First-principles data

Formula & Space group & Case & Functional & Formation energy [eV/atom] \\
\hline
CuAu-ordered Ga2AsP & P-4m2 & - & r²SCAN+rVV10 & -0.5 \\
rhombohedral Ba3BiSbO8 & R3m, no. 160 & spin-unpolarized & r²SCANh & -2.1 \\